DFT results

DFT (PBEsol) run on φ-AgIn₂ (#140), Nb replacing In, 1/16 substitution finished: substitution energy = 1.66 eV
DFT (PBEsol) run on A15 Nb3Sn (Pm-3n), Be substituting for Sn, 1 in 8 finished: substitution energy = 1.60 eV